{"formula": "tetragonal Rb2MgGeO4", "sg": "I-4, no. 82", "xc": "GGA-PBEsol", "elastic stiffness coefficient c33 [GPa]": 57.58, "elastic stiffness coefficient c44 [GPa]": 28.30, "highest Γ-point phonon frequency of the simulation cell [cm^-1]": 776.8, "Voigt-Reuss-Hill Poisson ratio ν_VRH": 0.318, "polycrystalline longitudinal sound velocity [km/s]": 4.655, "aggregate shear-wave velocity V_S [km/s]": 2.405}
{"formula": "ilmenite cadmium metastannate", "sg": "R-3, no. 148", "case": "+2.4% (10-10) biaxial strain", "xc": "r²SCAN", "remark": "without LO-TO splitting", "highest Γ-point phonon frequency [cm^-1]": 607}
{"formula": "rhombohedral Hf2In2N", "sg": "R-3m, no. 166", "case": "at 8 GPa", "xc": "r²SCAN", "DOS near E_F (about ±0.2 eV) [states/eV per atom]": 0.347}
{"formula": "triclinic Sn2PbGe3Te6", "sg": "P1, no. 1", "xc": "r²SCAN", "cell volume per atom [A^3/atom]": 31.3}